DFT results

Crystal	Symmetry	System	Method	Remark	Result
A-La₂O₃	-	Hf_La–Hᵢ center, spin-1/2 center with charge -1, near-Cs symmetry	DD-PBE0 on HSE06 geometries	a lower, rearranged state exists; the cell is far too small for this state	integrated spin density summed over all H sites 0.00 electrons; integrated spin density summed over all Hf sites 0.00 electrons; integrated spin density summed over all La sites 0.53 electrons; integrated spin density summed over all O sites 0.46 electrons
HfO₂	Pca2₁, No. 29	N_O–Hᵢ center, q = -1, S = 1/2, 3-fold coordinated O site with a mean Hf–O distance of 2.10 Å, approximate C1 symmetry	PBEsol on HSE06 geometries	this charge is never the stable one; the electron may be partly the host's own	integrated spin density summed over all H sites 0.01 electrons; integrated spin density summed over all Hf sites 0.64 electrons; integrated spin density summed over all N sites 0.00 electrons; integrated spin density summed over all O sites 0.35 electrons
zircon-type HfSiO₄	-	P_Si–Hᵢ center, -1 charge state, S = 1/2, symmetry close to C1	HSE06 hybrid DFT	this charge is never the stable one	integrated spin density summed over all H sites 0.09 electrons; integrated spin density summed over all Hf sites 0.07 electrons; integrated spin density summed over all O sites 0.38 electrons; integrated spin density summed over all P sites 0.44 electrons; integrated spin density summed over all Si sites 0.03 electrons
cubic Y₂O₃	Ia3̄, No. 206	Zr_Y–Hᵢ center, q = -1, S = 1/2, 6-fold coordinated Y site with a mean O–Y distance of 2.28 Å, approximate C1 symmetry	DD-PBE0 on HSE06 geometries	-	integrated spin density summed over all H sites 0.00 electrons; integrated spin density summed over all O sites 0.36 electrons; integrated spin density summed over all Y sites 0.21 electrons; integrated spin density summed over all Zr sites 0.43 electrons